Calculated properties

Calculations on monoclinic Cd₅S₄Se₄Zn₃ (Cm, No. 8) with revTPSS (remark: doubtful: it includes the strain energy of another functional's geometry) yield an enthalpy of formation of -0.56 eV per atom.
With PBEsol, we obtain for Zr3Al3C5 (P63/mmc) an enthalpy of formation of -0.61 eV per atom.
With r2SCAN, we obtain for tetragonal Nb₂O₉Pb₃Sn (P4/mmm, No. 123) (remark: doubtful: it includes the strain energy of another functional's geometry) an enthalpy of formation of -1.96 eV per atom.
Calculations on NiIn2F8 (P21/c) with PBE+U yield an enthalpy of formation of -2.60 eV per atom.